Simulation summary

Calculations on K5Np3O12 (P-62m) with DFT-r2SCAN yield a volume magnetization μ0M of 0.068 T and a degree of spin polarisation at the Fermi energy of 100 %.
With r2SCAN+rVV10, we obtain for Cs4PaNp3S12 (#229) a volume magnetization μ0M of 0.12 T and a degree of spin polarisation at the Fermi energy of 100 %.
With r2SCAN+U, we obtain for BiVO3F (#14) a volume magnetization μ0M of 0.14 T.
Calculations on KCaTiCl6 (C2/c) with r2SCAN+U+rVV10 yield a volume magnetization μ0M of 0.046 T.
With DFT-r2SCAN, we obtain for WNi5Ir6 (Immm) a volume magnetization μ0M of 0.11 T and a degree of spin polarisation at the Fermi energy of -14 %.
Calculations on Ti5Fe4Cu (#123) with DFT-r2SCAN yield a volume magnetization μ0M of 0.032 T and a degree of spin polarisation at the Fermi energy of -2 %.
Calculations on C8H6CuN8 (C2/c) with r2SCAN+rVV10 yield a volume magnetization μ0M of 0.042 T.
With r2SCAN+U, we obtain for KNp6O18 (#1) a volume magnetization μ0M of 0.026 T.
Calculations on CsCo2MnBr8 (#148) with r2SCAN+U+rVV10 yield a volume magnetization μ0M of 0.066 T and a degree of spin polarisation at the Fermi energy of -97 %.
Calculations on Hg3VTe2F6 (#12) with r2SCAN+U yield a volume magnetization μ0M of 0.047 T.
Calculations on Y3Mg2 (R-3c) with DFT-r2SCAN yield a volume magnetization μ0M of 0.095 T and a degree of spin polarisation at the Fermi energy of -4 %.
With DFT-r2SCAN, we obtain for Hf4Mn3Cu (#47) a volume magnetization μ0M of 0.48 T and a degree of spin polarisation at the Fermi energy of -46 %.
With DFT-r2SCAN, we obtain for Li2BaPaF8 (#82) a volume magnetization μ0M of 0.068 T.
With r2SCAN+U, we obtain for Sr5Cr3O12F (#4) a volume magnetization μ0M of 0.11 T.
With DFT-r2SCAN, we obtain for Gd3Ni6Ga2 (#229) a volume magnetization μ0M of 1.49 T and a degree of spin polarisation at the Fermi energy of 17 %.
Calculations on Rb2YbNb2O7 (#139) with DFT-r2SCAN yield a volume magnetization μ0M of 0.018 T and a degree of spin polarisation at the Fermi energy of -88 %.